Simulation summary

Y7PBr12 (R-3)
functional: r2SCAN+rVV10
electrons per atom (filled shells, Y 4d): 1.9
band centre from the valence band top (filled shells, Y 4d): -3.34 eV
electrons per atom (filled shells, P 3p): 3.6
band centre from the valence band top (filled shells, P 3p): -3.61 eV
electrons per atom (filled shells, Br 4p): 5.3
band centre from the valence band top (filled shells, Br 4p): -5.42 eV